HSE06-D3(BJ)//r²SCAN+rVV10 run on bare GaP(110) surface, reaction Si (adatom) + Ga (top layer) → Si (top layer) + Ga (adatom) (an adatom's exchange into the top layer), in-plane supercell area 1.25 nm² (remark: not checked against measurements) finished: net energy change on reaction, ΔE = -0.99 eV
rev-vdW-DF2//r²SCAN+rVV10 run on pristine Mo(110), reaction C6H5* + H2 → C6H6 + H* at a full inhibitor layer of benzenethiol (bound by PhSH → C6H5* + S* + ½ H2; 2.0 per nm²), in-plane cell area 1.54 nm² (remark: r2SCAN+rVV10 missed its lab check on layers' densities and losses) finished: ΔE_r for forming the adsorbed products from the non-interacting reactants = -1.65 eV, overall reaction energy, separated reactants to separated products = 0.56 eV, ΔE_des (gaseous product) = 2.20 eV
optB88-vdW//rev-vdW-DF2 run on NH3* + F* → NH2* + HF* on Si-terminated NiSi2(111) (remark: not checked against measurements) finished: reaction energy for separately adsorbed reactants and products = 1.33 eV
rev-vdW-DF2 run on the reaction CH3NC(CH2)NCH* → CH3NCCH2* + HCN* on Ru(10-11) (remark: not checked against measurements) finished: reaction energy for separately adsorbed reactants and products = -0.98 eV
r²SCAN+rVV10//rev-vdW-DF2 run on surface reaction Ni(acac)2(ads) → Ni(acac)(ads) + acac(ads) on Ni(111), acac: acetylacetonate (remark: this method puts whole depositions too far uphill; its magnetic state may differ from rev-vdW-DF2's) finished: reaction energy for separately adsorbed reactants and products = 0.21 eV
HSE06-D3(BJ)//r²SCAN+rVV10 run on a-Si2N2O with mixed termination (1.7 NH2 + 3.4 OH + 3.4 NH per nm²), reaction N-H* + GeH4 → N-GeH3* + H2, in-plane cell area 1.18 nm² (remark: not checked against measurements; its edge-sharing tetrahedra may be unusually reactive; one patch of a glass that a learned potential made; the slab has a lower form) finished: ΔE_r for forming the adsorbed products from the non-interacting reactants = -0.04 eV, overall reaction energy, separated reactants to separated products = 0.05 eV, ΔE_des (gaseous product) = 0.09 eV
optB88-vdW//rev-vdW-DF2 run on the reaction CH3CHOH* → CH3CHO* + H* on Rh(111) (remark: not checked against measurements) finished: reaction energy for separately adsorbed reactants and products = -0.22 eV
HSE06-D3(BJ)//r²SCAN+rVV10 run on Cl-passivated Si(100)-2×1 with each dimer atom bonded to one Cl, reaction Cl* + AsH3 → AsH2* + HCl, in-plane cell area 1.18 nm² (remark: not checked against measurements; the gaseous product is hardly bound there) finished: ΔE_r for forming the adsorbed products from the non-interacting reactants = 0.32 eV
r²SCAN+rVV10 run on pristine W(110), reaction Hf(NEtMe)4 → Hf(NEtMe)3* + NEtMe* (Hf(NEtMe)4 = tetrakis(ethylmethylamido)hafnium), in-plane cell area 1.13 nm² (remark: not checked against measurements) finished: energy change from isolated reactants to adsorbed products, surface annealed = -3.97 eV
rev-vdW-DF2 run on the reaction HBr* → Br* + H* on Al-terminated Al3Ta(110) (remark: not checked against measurements) finished: reaction energy for separately adsorbed reactants and products = -1.36 eV
HSE06-D3(BJ)//r²SCAN+rVV10 run on amorphous SiO2 with 4.1 OH per nm², reaction [C7H17NO2Si]H* + Ru(EtCp)2 → [C7H17NO2Si]Ru(EtCp)* + EtCpH (Ru(EtCp)2 = bis(ethylcyclopentadienyl)ruthenium) at a full inhibitor layer of (3-aminopropyl)triethoxysilane (bound by APTES + H* → SiC7H18NO2* + C2H6O; 1.4 per nm²), less one molecule per cell,, 1.45 nm² cell (remark: not checked against measurements; one patch of a glass that a learned potential made; other bonds change too; the separated products may be too high; the slab has a lower form) finished: overall reaction energy, separated reactants to separated products = 2.72 eV
r²SCAN+rVV10 run on amorphous TiO2 surface bearing 4.1 OH groups per nm², reaction O-H* + HfCp2Me2 → O-Hf(C5H5)Me2* + CpH (HfCp2Me2 = bis(cyclopentadienyl)dimethylhafnium), in-plane cell area 1.46 nm² (remark: not checked against measurements; one patch of a glass that a learned potential made) finished: ΔE_r for forming the adsorbed products from the non-interacting reactants = -1.30 eV, overall reaction energy, separated reactants to separated products = -0.59 eV, overall energy change from isolated reactants to isolated products (with annealing of the surface) = -0.70 eV, ΔE_des (gaseous product) = 0.71 eV